Computed values

transition-state theory on CCSD(T)//PBE0-D3(BJ) gives the gas-phase reaction Ti(NHtBu)(NMe2)3 → Ti(NH2)(NMe2)3 + Me2C=CH2 (remark: not checked against measurements) a log10 of the high-pressure-limit rate constant in s⁻¹ at 200 °C of -18.7, a log10 of the high-pressure-limit rate constant in s⁻¹ at 300 °C of -13.1 and a log10 of the high-pressure-limit rate constant in s⁻¹ at 400 °C of -9.2.
r2SCAN on r2SCAN+rVV10 geometries gives the reaction La-O + H2O → La-OH + H-O of one molecule with one La-O bond in non-crystalline LaAlO$_{3}$ (lowest found in a search over such bonds) (remark: the same calculation in r2SCAN+rVV10 missed its lab check on reaction energies; a learned potential made the glass; the search is unsure in glasses with a metal; the attacked bond doesn't fully break) an E(product) − E(empty glass) − E(free molecule) of -1.56 eV.
ωB97M-V//ωB97X-D3(BJ) gives the gas-phase dissociative electron attachment e⁻ + Si(OH)(OMe)3 → Si(OMe)3 + OH⁻ (remark: not checked against measurements) a thermodynamic threshold energy at 0 K of 4.24 eV.
transition-state theory on r2SCAN+rVV10 gives the reaction MoCl5 → MoCl5* (between the inhibitors) at a full inhibitor layer of C6H6 (bound by C6H6 → C6H5* + ½ H2; 2.7 per nm²) on bare W(110) (1.48 nm² cell, gas at 10 Pa) (remark: not checked against measurements; each molecule is taken to wait as the bound ion; from a constrained structure, not a true saddle; the adsorbed precursor is ionized, so this holds only at about one per cell; the inhibitors move aside, over an unknown barrier; the product can fall back, so it assumes a further step that takes 1 s; the top may be a constrained point on the way into the layer; with estimated vibrations) a log10(r$_{net}$ / s⁻¹) per site at 250 °C, competing reactions neglected of 0.6, a log10(r$_{net}$ / s⁻¹) per site at 400 °C, competing reactions neglected of -0.1 and a log10(r$_{net}$ / s⁻¹) per site at 550 °C, competing reactions neglected of -2.4.
r²SCAN gives an O atom (bonded to 1 Ga and 2 Zn; 3.21 Å from the defect) at an O vacancy holding one H (charge -1; as H on metal; the missing O was bonded to 2 In and 1 Ga; nearest metals In at 1.9 Å, Ga at 1.9 Å, In at 2.1 Å, Zn at 3.9 Å and Zn at 3.9 Å) in amorphous InGaZnO4 of low density (5.53 g/cm³) (remark: not checked against measurements; a learned potential made the glass; metals trap two of the electrons, and in HSE06 such forms are almost never as stable as charge +1; without the cell's charged background, about 0.2 eV higher per unit of positive charge; with the core hole its sign may differ) an initial-state O 1s core-level binding energy shift relative to the O average in the defect-free film of -0.53 eV and an O 1s binding energy shift in the initial-state approximation, relative to the same atom without the defect of -0.03 eV.
HSE06 gives Cu$_\text{C}$ in cubic diamond (C) (charge -2, spin 1/2, about Cs symmetry, nucleus: C with 4 C at 1.53 to 1.55 Å, 3.97 Å from the atom with the most spin) a smallest-magnitude principal component of the carbon-13 HFC tensor of 18.6 MHz, an intermediate-magnitude principal value of the ¹³C hyperfine tensor of 18.8 MHz, a largest-magnitude principal component of the carbon-13 HFC tensor of 26.1 MHz and a core-polarization correction to the ¹³C Fermi-contact hyperfine coupling of -2.24 MHz.
r²SCAN predicts that an N vacancy near the interface of Si4O5N2 on Si(001) (0.4 Å into the amorphous Si4O5N2 from interface 1, at a site bonded to 3 Si) (remark: one site in one model; the defect moves or rebonds away from this site; the same calculation in HSE06 missed its lab check) has a spacing of the (q/q−1) and (q+1/q) charge transition levels, U_eff = ε(q/q−1) − ε(q+1/q), at q = 0 of 0.29 eV.
r2SCAN+rVV10 gives a surface Rh atom (bonded to 9 Rh, and to Si of the adsorbate; level with the adsorbate-free surface's top heavy atom; one of 2 alike) beside reacted SiMe3Cl (split into C2H6Si (on Rh), CH3 (on Rh) and Cl (on Rh)) on bare Rh(111) slab (coverage 1.01 per nm²) (remark: other products may be lower) a d$_{min}$(Rh–Rh) of 2.63 Å, an upper end of the Rh–Rh bond-length range of 2.73 Å and a bond length between surface Rh and adsorbate Si of 2.91 Å.